{"compound": "Cr5Hf6Si7", "space_group": "Pnma", "method": "r2SCAN meta-GGA", "states at Fermi level with spin-orbit coupling [per eV per atom]": 0.51, "cohesive energy with spin-orbit coupling [eV/atom]": 5.39}
{"compound": "Au5Mg6As", "space_group": "Immm", "method": "r2SCAN meta-GGA", "states at Fermi level with spin-orbit coupling [per eV per atom]": 0.32}
{"compound": "Ir4CrV3", "space_group": "Cmmm", "method": "r2SCAN meta-GGA", "states at Fermi level with spin-orbit coupling [per eV per atom]": 0.73, "cohesive energy with spin-orbit coupling [eV/atom]": 5.86}
{"compound": "SnZnCu", "space_group": "F-43m", "method": "r2SCAN meta-GGA", "states at Fermi level with spin-orbit coupling [per eV per atom]": 0.30}